{"compound": "Al3NPAs", "space_group": "Imm2", "method": "HSE06", "computed electronic band gap [eV]": 1.2}